interface of β-Al0.25In0.5Ga1.25O3 with β-Al0.5In0.25Ga1.25O3 grown on β-Ga2O3(010) by a dielectric-dependent hybrid + spin-orbit coupling => ΔEc (β-Al0.5In0.25Ga1.25O3 relative to β-Al0.25In0.5Ga1.25O3) 0.535 eV, calculated band gap of β-Al0.25In0.5Ga1.25O3 4.58 eV, calculated band gap of β-Al0.5In0.25Ga1.25O3 5.17 eV
interface of InxGa1−xAs (x = 0.9375) with InxAl1−xAs (x = 0.5) grown on AlAs0.375Sb0.625(001) by HSE06 + spin-orbit coupling => ΔEc (In0.5Al0.5As relative to In0.9375Ga0.0625As) 0.658 eV, ΔEv (In0.9375Ga0.0625As relative to In0.5Al0.5As) 0.265 eV, calculated band gap of In0.9375Ga0.0625As 0.334 eV, calculated band gap of In0.5Al0.5As 1.26 eV
P63mc ZnS(10-10) [4H polytype]/Pnma BiCuS2(001) by r²SCAN+rVV10 => work of separation 0.602 J m⁻², closest atomic contact across the interface 2.29 angstrom, interfacial dipole shift 0.219 eV
ZrGe2 on InAs(001) by r²SCAN with HSE06 band edges (remark: this method failed a lab check: a barrier's change between two contacts on one III–V crystal; this method failed a lab check: a barrier's change between two nitrides or other such compounds on Si or Ge) => Ec − EF at the interface -0.237 eV, EF − Ev at the interface 0.486 eV